DFT results

Pt (Fm$\bar{3}$m, #225), one carbon atom captured by a single vacancy, exposed to CH$_4$ and H$_2$ at 1 bar each, equilibrium vacancy population, compound formation suppressed / RPBE on rescaled r²SCAN geometries (remark: not checked against measurements; run without spin, though r2SCAN would give the crystal moments) / log10 of the solubility in C atoms per host atom (100 °C): -33.0 / log10 of the solubility in C atoms per host atom (400 °C): -15.6 / log10 of the solubility in C atoms per host atom (800 °C): -7.3